Calculated properties

Mn diffusion along the Σ7 (321)[-111] symmetric tilt grain boundary in fcc Cu | RPBE (remark: the same calculation in r2SCAN missed its lab check) | activation energy for diffusion along [-111] (including any defect formation energy) 1.14 eV | activation energy for diffusion along [1-45] (including any defect formation energy) 1.14 eV | change in diffusion activation energy from bulk to boundary (direction of lowest activation energy) -0.50 eV | activation enthalpy of s·δ·Dgb relative to volume diffusion, lowest-energy direction -0.74 eV
GB diffusion of C in fcc Ir, Σ9 (114)[1-10] symmetric tilt boundary | DFT (PBEsol) (remark: the same calculation in r2SCAN missed its lab check) | activation energy for diffusion along [1-10] (including any defect formation energy) 0.63 eV | activation energy for diffusion along [22-1] (including any defect formation energy) 2.53 eV | change in diffusion activation energy from bulk to boundary (direction of lowest activation energy) -1.11 eV | activation enthalpy of s·δ·Dgb relative to volume diffusion, lowest-energy direction -2.85 eV
diffusion of tungsten in bulk ruthenium | r2SCAN+rVV10 (remark: the same calculation in r2SCAN missed its lab check) | Arrhenius activation energy for diffusion, including any point-defect formation term 5.51 eV
Si lattice diffusion in bcc W | RPBE (remark: the same calculation in r2SCAN missed its lab check) | Arrhenius activation energy for diffusion, including any point-defect formation term 4.69 eV
Te diffusion in bulk fcc Rh | DFT (PBEsol) (remark: the same calculation in r2SCAN missed its lab check) | Arrhenius activation energy for diffusion, including any point-defect formation term 3.51 eV